Computed values

compound  system  method  remark  relative enthalpy at 298 K (vs. separated reactants) [kJ mol⁻¹]
intermediate of the gas-phase reaction Ru(cyclo[CHCHCHCHN])(EtCp) + Si(CH3)(OSiH3)3 → Ru(cyclo[CHCHCHCHN])(CH3) + Si(OSiH3)3(cyclo[C(CH2CH3)CHCHCHCH])  singlet, whose only reacting bonds are the old Ru-C and the new Ru-C; second reactant: a molecular model of a methyl; surface modeled: a low-k organosilicate  PBE0-D3(BJ)//ωB97X-D3(BJ)  not checked against measurements  177.5
encounter complex in the gas-phase protolytic reaction of Mo(OH)₂Cl₂ with H₂O yielding Mo(OH)₃Cl and HCl  S = 1  PBE0-D3(BJ)//ωB97X-D3(BJ)  not checked against measurements  -87.1
reactant complex of the gas-phase oxidative addition Mo(EtCp)2 + Si2H6 → Mo(EtCp)2(SiH3)2  S = 1  ωB97M-V//ωB97X-D3(BJ)  not checked against measurements  -12.1
reactant complex of the gas-phase reaction MoH2Cp2 + Si(OH)3(Si(OH)3) → MoH(Si(OH)3)Cp2 + SiH(OH)3  singlet; second reactant: a molecular model of an oxygen vacancy, which is an Si-Si bond; surface modeled: silica  ωB97M-V//ωB97X-D3(BJ)  not checked against measurements  -53.0